- CsTaCl6 (C2/c): r2SCAN meta-GGA electronic permittivity by r2SCAN 3.12
- Sr2Hf2Ta2O11 (No. 2), compare: mixture: RPBE volume in RPBE 13.42 Å³ per atom, formation energy in RPBE -2.989 eV per atom
- GdCuZn (Imm2): GGA-PBE formation energy -0.3 eV/atom
- NaAgCl4 (No. 140): HSEsol computed least direct gap 1.73 eV, density 3.15 g/cm³, energy above competing phases 56 meV/atom